Computed values

1. the gas-phase protolysis WHCp2I + HI → WCp2I2 + H2: ωB97X-D3(BJ) length of the newly formed W–I bond in the first product 2.77 angstrom, Mayer bond order of the new W-I bond in the first product 0.90, Hirshfeld atomic charge of tungsten in product 1 0.27 e, newly formed H–H bond length in the second product 0.76 angstrom, H–H Mayer bond order (newly formed bond, second product) 1.00